DFT results

With r²SCAN+D3(BJ)-ATM+SOC, we obtain for ZrTa(010) in Cmmm (t_film = 14.3 Å) a density of states at the Fermi level of 1.458 states/eV per atom.

With r²SCAN+D3(BJ), we obtain for HfSnS4 in P2/m a mean spacing of the layers of 5.915 Å.

Calculations on a sheet of CoPAs2Cl2 in C2 (2 layers) with rev-vdW-DF2 yield an electron affinity of 5.0 eV.

With DFT-PBE, we obtain for ordered Sn₀.₇₅Ge₀.₂₅O₂ in Immm a lattice constant a of 6.320 Å, a lattice constant b of 6.715 Å and a lattice constant c of 6.732 Å.

With DFT-r2SCAN, we obtain for a (101̄0)-oriented film of palladium ditelluride (thickness ≈ 11 Å, I substituted for the outermost Te) a density of states within about 0.2 eV of the Fermi level of 0.265 states/eV per atom.

With PBE+D3(BJ), we obtain for substitutional Sb on the Si site in ordered Ge₁.₅Si₁.₅N₄ in P31c (1-in-6 replacement) a net spin moment of the cell of 1 μB and a largest spin moment on one atom of 0.429 μB.

With DFT (LDA), we obtain for Mn₃Ir in P6₃/mmc (remark: doubtful: it includes the strain energy of another functional's geometry) a formation energy of -0.2 eV per atom.

Calculations on a (0001)-oriented film of cobalt metal (thickness ≈ 12 Å, Ir substituted for the outermost Co) with DFT-PBEsol yield a net magnetic moment of 1.2 μB per atom.

With DFT-r2SCAN, we obtain for a neutral N monovacancy in Zr₂CN in R3̄m (28 atoms/cell) a density of states within about 0.4 eV of the Fermi level of 0.230 states/eV per atom.

With PBEsol+D3(BJ), we obtain for Li₂ClF in P4/mmm a calculated band gap of 6.4 eV.

With MACE-MPA-0 (machine-learned potential), we obtain for LuAl₃ in P6₃/mmc a shear modulus (Hill average) of 31.15 GPa, a Young's modulus (Hill average) of 82.10 GPa, an elastic constant C11 of 92.36 GPa, an elastic constant C12 of 54.06 GPa, an elastic constant C13 of 65.46 GPa and an elastic constant C33 of 144.8 GPa.

With DFT-PBE, we obtain for Hg substituting for Al in InAlN2 in I-42d (1 in 10) (remark: doubtful: it includes the strain energy of another functional's geometry) a substitution energy of 6.7 eV.

Calculations on Al₂CS(112̄0) in P3m1 (t_film = 3.4 Å) with DFT-PBE (remark: doubtful: it includes the strain energy of another functional's geometry) yield a surface energy of 0.9 J/m².

Calculations on Hf3ZrPt4Ge4 in P-43m with DFT-PBEsol yield a density of 12.33 g/cm³, a mean distance to the nearest neighbour of 2.645 Å, a lattice constant a of 6.115 Å, a mean distance from Zr to its 4 nearest neighbours of 2.656 Å and a mean distance from Hf to its 4 nearest neighbours of 2.645 Å.

Calculations on the (010) surface of Na2Au2PbGe in Cm (6.9 Å film) with DFT-PBE yield a mean distance to the nearest neighbour of 2.778 Å, a distance between the film's outermost nuclei of 5.280 Å and a shortest distance between two atoms of 2.525 Å.

With DFT-PBE, we obtain for hexagonal cadmium(II) telluride(112̄0) (t_film = 4.7 Å) an ionization potential of 5.6 eV. Experimentally, CdTe (phase not stated) has an ionisation energy of 5.78 eV (p-type, quoted as hole affinity).